DFT results

C1 Zr3 (11-20) surface (#166), film 6.5 angstroms in thickness by r²SCAN => specific surface energy 2.1 J/m2
P1 V3 (#82), neutral H_i defect, 32-atom simulation cell, with respect to the elemental phases by PET-OMat-S (machine-learned potential) => formation enthalpy -0.1 eV
Ta3Mo (C2/m), (100) surface, 4.6 Å film by HSE06 => work function 4.6 eV
Fe1 Nb8 (#69) by HISS => density of electronic states g(E) within roughly 0.2 eV on either side of the Fermi level 0.802 states/eV per atom
Ag1 Ir1 Mo1 W1 (100) surface (#51), film 8.9 angstroms in thickness by LDA => density of electronic states g(E) within roughly 0.2 eV on either side of the Fermi level 0.846 states/eV per atom
Ta3 V1 W4 (110) surface (#123), film 6.7 angstroms in thickness by r²SCAN => average nearest-neighbor distance 2.701 Å, geometric slab thickness excluding atomic radii 4.513 Å, shortest interatomic distance 2.589 Å
Ag2 Nb1 Pd9 (#123) by r2SCAN+D3(BJ)-ATM => density of electronic states g(E) within roughly 0.4 eV on either side of the Fermi level 0.752 states/eV per atom
CuGa2AsSe2 (I-4m2), Br substituting for Se, 1 in 10 by PBEsol => substitutional energy 0.8 eV